DFT results

At the r²SCAN+rVV10 level, anatase-phase TiO2 in which 1 Sc and 1 V replace Ti atoms in a cell of 8 formula units (lowest arrangement found, stress-free, space group P-42m) (remark: not checked against measurements) shows a shortest unit-cell edge of 3.771 Å, a middle value of the three lattice constants of 3.771 Å, a maximum cell edge length, max(a, b, c) of 9.653 Å, a unit-cell volume per formula unit (V/Z) of 34.32 Å3 and a largest displacement magnitude u_max from ideal positions of 0.13 Å. At the r²SCAN+rVV10 level, brookite TiO2 with 4 Sn for Ti in 8 formula units (one quasi-random cell, stress-free, space group P1) (remark: not checked against measurements; the brookite cell's phonons weren't tested) shows a shortest unit-cell edge of 5.306 Å, a middle value of the three lattice constants of 5.575 Å, a maximum cell edge length, max(a, b, c) of 9.425 Å, a unit-cell volume per formula unit (V/Z) of 34.84 Å3 and a largest displacement magnitude u_max from ideal positions of 0.17 Å. According to r²SCAN+rVV10, Al-doped, O-deficient anatase TiO2 (4 Al_Ti + 2 V_O in 12 f.u.) (one quasi-random cell, stress-free, space group P1) (remark: not checked against measurements) has a shortest unit-cell edge of 3.476 Å, a middle value of the three lattice constants of 3.796 Å, a maximum cell edge length, max(a, b, c) of 10.014 Å, a unit-cell volume per formula unit (V/Z) of 32.76 Å3 and a largest displacement magnitude u_max from ideal positions of 1.18 Å. At the r²SCAN+rVV10 level, α-PbO2-structured TiO2 with 2 Al replacing Ti and 1 vacant O site for every 12 formula units (lowest arrangement found, stress-free, space group P1) (remark: not checked against measurements; the α-PbO2-type cell's phonons weren't tested) shows a shortest unit-cell edge of 4.506 Å, a middle value of the three lattice constants of 4.890 Å, a maximum cell edge length, max(a, b, c) of 5.449 Å, a unit-cell volume per formula unit (V/Z) of 30.01 Å3 and a largest displacement magnitude u_max from ideal positions of 0.46 Å. At the r²SCAN+rVV10 level, α-PbO2-type TiO2 with 1 Al for Ti and 1 Ta for Ti in 16 formula units (lowest arrangement found, stress-free, space group P1) (remark: not checked against measurements; the α-PbO2-type cell's phonons weren't tested) shows a shortest unit-cell edge of 4.535 Å, a middle value of the three lattice constants of 4.887 Å, a maximum cell edge length, max(a, b, c) of 5.492 Å, a unit-cell volume per formula unit (V/Z) of 30.43 Å3 and a largest displacement magnitude u_max from ideal positions of 0.11 Å. At the r²SCAN+rVV10 level, the 4H polytype of PrAlO3 (stress-free, space group P31c) (remark: not checked against measurements; the 4H hexagonal cell's phonons weren't tested) shows a shortest unit-cell edge of 5.352 Å, a middle value of the three lattice constants of 5.352 Å, a maximum cell edge length, max(a, b, c) of 8.816 Å, a unit-cell volume per formula unit (V/Z) of 54.67 Å3 and a largest displacement magnitude u_max from ideal positions of 0.25 Å. According to r²SCAN+rVV10, α-PbO2-type TiO2 with 1 Al for Ti and 1 F for O in 8 formula units (lowest arrangement found, stress-free, space group P1) (remark: not checked against measurements; the α-PbO2-type cell's phonons weren't tested) has a shortest unit-cell edge of 4.514 Å, a middle value of the three lattice constants of 4.873 Å, a maximum cell edge length, max(a, b, c) of 5.475 Å, a unit-cell volume per formula unit (V/Z) of 30.10 Å3 and a largest displacement magnitude u_max from ideal positions of 0.14 Å. According to r²SCAN+rVV10, anatase TiO2 with 1 Sc for Ti and 1 F for O in 16 formula units (lowest arrangement found, stress-free, space group Pmm2) (remark: not checked against measurements) has a shortest unit-cell edge of 3.789 Å, a middle value of the three lattice constants of 3.789 Å, a maximum cell edge length, max(a, b, c) of 9.596 Å, a unit-cell volume per formula unit (V/Z) of 34.44 Å3 and a largest displacement magnitude u_max from ideal positions of 0.27 Å. According to r²SCAN+rVV10, anatase-phase TiO2 with 1 Ti replaced by W and 2 O replaced by N in a cell of 8 formula units (lowest arrangement found, stress-free, space group Cm) (remark: not checked against measurements) has a shortest unit-cell edge of 3.759 Å, a middle value of the three lattice constants of 3.859 Å, a maximum cell edge length, max(a, b, c) of 9.505 Å, a unit-cell volume per formula unit (V/Z) of 34.46 Å3 and a largest displacement magnitude u_max from ideal positions of 0.28 Å. At the r²SCAN+rVV10 level, ilmenite-type NdAlO3 (stress-free, space group R-3) (remark: not checked against measurements; the ilmenite-type cell's phonons weren't tested) shows a shortest unit-cell edge of 5.271 Å, a middle value of the three lattice constants of 5.271 Å, a maximum cell edge length, max(a, b, c) of 14.916 Å, a unit-cell volume per formula unit (V/Z) of 59.82 Å3 and a largest displacement magnitude u_max from ideal positions of 0.18 Å. At the r²SCAN+rVV10 level, Sc-doped, O-deficient anatase TiO2 (2 Sc_Ti + 1 V_O in 8 f.u.) (lowest arrangement found, stress-free, space group P1) (remark: not checked against measurements; the anatase cell is probably only metastable; the anatase cell is partly reconstructed) shows a shortest unit-cell edge of 3.406 Å, a middle value of the three lattice constants of 3.649 Å, a maximum cell edge length, max(a, b, c) of 10.757 Å, a unit-cell volume per formula unit (V/Z) of 32.18 Å3 and a largest displacement magnitude u_max from ideal positions of 1.34 Å. At the r²SCAN+rVV10 level, brookite TiO2 with 2 substitutional B_Ti and 1 V_O in 8 formula units (lowest arrangement found, stress-free, space group P1) (remark: not checked against measurements; the brookite cell is partly reconstructed; the brookite cell's phonons weren't tested) shows a shortest unit-cell edge of 5.177 Å, a middle value of the three lattice constants of 5.193 Å, a maximum cell edge length, max(a, b, c) of 9.403 Å, a unit-cell volume per formula unit (V/Z) of 30.85 Å3 and a largest displacement magnitude u_max from ideal positions of 1.46 Å.